formula  space group  system  functional  remark  result
Ta2RuPt  I4/mmm  (100) surface, 4.0 Å film  HISS+SOC  -  work function 4.3 eV
KNbO3  Amm2  Ru substituting for Nb, 1 in 8  WC  doubtful: it includes the strain energy of another functional's geometry  substitution energy 6.9 eV
Sr2SbBr  R-3m, #166  -  DFT-PBEsol  -  lowest optical phonon at the zone centre (negative if imaginary) 57.87 cm⁻¹
intermetallic CoNi3Cu4  P4mm, #99  Cd incorporated on the Cu sublattice (site 2 of 3), 1 out of 16  r2SCAN+rVV10  doubtful: it includes the strain energy of another functional's geometry  substitution energy 0.5 eV
Ta3Mo5C4N4  Cm, #8  P incorporated on the C sublattice (site 3 of 3), 1 out of 8  MS-PBEl  doubtful: it includes the strain energy of another functional's geometry  substitution energy 1.0 eV
NbNi3  R-3m  (0001) surface, 12.8 Å film  EV93  -  density of states within about 0.2 eV of the Fermi level 0.512 states/eV per atom
intermetallic MgSc3Fe8  R3m, #160  neutral Fe monovacancy (site 2 of 4), supercell size: 36 atoms  PBEsol+DMFT  -  largest lasting moment of a d shell in the paramagnet 0.999 μB; largest instantaneous moment of a d shell 2.008 μB
HfNb2N3 (hafnium niobium nitride)  P-6m2, #187  H incorporated on the N sublattice (site 1 of 3), 1 out of 24  DFT-r2SCAN  -  substitution energy 3.2 eV
BaPdP (barium palladium phosphide)  P63/mmc, #194  -  DFT-PBEsol  -  lowest optical phonon at the zone centre (negative if imaginary) 65.17 cm⁻¹
intermetallic Y2Ni2Sn  -  thin film exposing the (100) face, thickness: approx. 7 Å, indexing: ordered cell, substitution: Ir for outermost Ni  PBEsol+DMFT  -  largest lasting moment of a d shell in the paramagnet 0.085 μB; largest instantaneous moment of a d shell 0.994 μB; mass enhancement of the quasiparticles 1.095
intermetallic Ca2LaCu4Ga2  C2/m, #12  -  DFT-PBEsol  -  computed band gap 0.0 eV
Sc6Sn2O (scandium tin oxide)  P-3m1, #164  (0001) surface plane, film thickness 15.3 Å  DFT-PBEsol  -  work function 3.8 eV
Mg5ZnO6 (magnesium zinc oxide)  R32, #155  N incorporated on the O sublattice (site 1 of 3), 1 out of 24  DFT (LDA)  doubtful: it includes the strain energy of another functional's geometry  substitution energy 5.9 eV
Cd5SSe3Te  R3m, #160  (11-20) surface plane, film thickness 4.3 Å  DFT-PBEsol  -  surface energy 0.3 J/m²
CdHg2ZnS4 (cadmium mercury zinc sulfide)  I-42m, #121  -  DFT-r2SCAN  -  computed band gap 0.8 eV
Pt2Te3Se  Pmc21, #26  -  DFT-PBEsol  -  density 10.10 g/cm³; mean distance to the nearest neighbour 2.620 Å; lattice constant a 3.998 Å; lattice constant b 5.146 Å; lattice constant c 13.62 Å; mean distance from Te to its 3 nearest neighbours 2.689 Å
intermetallic Sr2PtZn  Amm2, #38  -  r2SCAN-L  doubtful: it includes the strain energy of another functional's geometry  energy of formation -0.6 eV per atom
CaCu3S3 (calcium copper sulfide)  R-3, #148  neutral native S interstitial, 28-atom host supercell, chemical potentials taken from the elemental phases  DFT-r2SCAN  -  defect formation energy 1.3 eV
Nb2RhAu2  Immm  (001) surface, 14.3 Å film  HISS+SOC  -  computed band gap 0.0 eV
Cs2NiPo2  Immm, #71  (010) surface plane, film thickness 8.4 Å  DFT-PBEsol  -  surface energy 0.3 J/m²
BaCaZnAs2 (barium calcium zinc arsenide)  Cmc21, #36  (110) surface plane, film thickness 8.4 Å  DFT-PBEsol  -  electron affinity 1.9 eV
Sn7SiGe8  Cm, #8  neutral Ge monovacancy (site 5 of 8), supercell size: 48 atoms  DFT-r2SCAN  -  largest shift of a host atom 1.896 Å
Ge5S2Se2Te  Cm  neutral Te-on-Se antisite (site 2 of 2), 30-atom cell  DFT-HSE06  -  computed widest gap near the Fermi level 0.407 eV; computed gap between filled and empty levels 0.407 eV
NiAs-type AlAs  -  Bi incorporated on the Al sublattice, 1 out of 18  DFT-r2SCAN  -  lattice constant a 3.782 Å; lattice constant c 6.022 Å; mean distance from the doped site to its 6 nearest neighbours 2.810 Å; change in volume per atom 3.123 %
ScTi3As2  I4mm  neutral As-on-Ti antisite (5-fold site), 30-atom cell, from the pure elements  OFR2  doubtful: it includes the strain energy of another functional's geometry  defect formation energy 2.4 eV
intermetallic MgRuNiGa  F-43m, #216  -  r2SCAN+rVV10  -  volume 13 Å³ per atom
W4SnS10 (tungsten tin sulfide)  Cm, #8  2D form, 2L  r2SCAN+D3(BJ)  doubtful  ionization potential 5.6 eV
InB3N4  P3m1, #156  (11-20) surface plane, film thickness 6.9 Å  DFT-HSE06  -  computed smallest direct gap 1.159 eV
intermetallic Ta2Ni3Zn  P63/mmc, #194  Mo incorporated on the Ta sublattice, 1 out of 12  DFT-PBEsol  -  substitution energy 0.4 eV
Ta2WGe6 (tantalum tungsten germanide)  C222, #21  -  DFT-PBEsol  -  bulk modulus 173 GPa
MgV4AlC2 (magnesium vanadium aluminum carbide)  P-6m2, #187  -  DFT-r2SCAN  -  volume 13 Å³ per atom
intermetallic MgRh2In  Fm-3m, #225  (110) surface plane, film thickness 8.9 Å  DFT-r2SCAN  doubtful  density of states within about 0.2 eV of the Fermi level 0.511 states/eV per atom